Calculated properties

titanium silicide (TiSi2) (Cmcm, orthorhombic), vacancy-assisted vanadium migration, replacing titanium, paired with a titanium vacancy, with a < c < b; RPBE on r2SCAN geometries (remark: not checked against measurements); solute–vacancy binding enthalpy at 0 K (positive when the pair is bound): 0.12 eV
RhAl intermetallic (Pm-3m, cubic), vacancy-assisted Fe migration, Rh-site substitutional–vacancy pair, vacancy also on the Rh site; RPBE on r2SCAN geometries (remark: not checked against measurements); solute–vacancy binding enthalpy at 0 K (positive when the pair is bound): -0.07 eV